Computed values

compound  symmetry  case  method  theoretical bandgap [eV]
Ta-W-Mo compound Ta3W2Mo  Cmmm, no. 65  -  HSE06  0.00
HfTaS3Se  Pm  sheet, 1 layer  r2SCAN+D3(BJ)  0.00